{"compound": "Li26YAu27", "space_group": "Pm-3m, no. 221", "method": "r2SCAN", "bulk elastic modulus [GPa]": 62}
{"compound": "Ni5AlP", "space_group": "P4/mmm, no. 123", "method": "r2SCAN", "crystal density [g/cc]": 7.45, "energy above the convex hull of competing phases [meV/atom]": -41, "cohesive energy (E_coh) [eV atom⁻¹]": 4.86, "total DOS at the Fermi energy [per eV per atom]": 0.15}
{"compound": "(100)-oriented TaPt2 surface", "space_group": "Pnma, no. 62", "method": "r2SCAN", "WF [eV]": 4.56}
{"compound": "Rb2HgI2Cl2", "space_group": "P21/m, no. 11", "method": "r2SCAN+rVV10", "V/N [Å^3/atom]": 36.4}
{"compound": "downeyite (selenium(IV) oxide)", "system": "(201) face, slab: large", "method": "the study of adsorption in HSE06 (starting from r2SCAN+rVV10's structures)", "HSE06 adsorption energy of H [eV]": -0.50}
{"compound": "NiRu2Al3", "space_group": "Cmmm, no. 65", "method": "r2SCAN", "V/N [Å^3/atom]": 12.8}
{"compound": "Tl4Cu3CdF12", "space_group": "Im-3, no. 204", "method": "r2SCAN", "mean specific surface energy of the Wulff polyhedron [J m⁻²]": 0.41, "largest {hkl} Wulff area fraction [%]": 55, "flatness of the equilibrium crystal shape": 1, "degree of elongation of the equilibrium particle shape": 1, "Wulff shape sphericity Ψ": 0.92, "formation energy of a 5 nm nanoparticle [eV atom⁻¹]": -1.946}
{"compound": "Sr2ZnO2Se", "space_group": "R3m, no. 160", "method": "r2SCAN", "magnetic moment [μB per atom]": 0.00}